Zr₂S₃(112̄0) surface (R3̄, no. 148), 6.1 Å film / MACE-MPA-0 (machine-learned potential) / surface energy 0.6 J/m²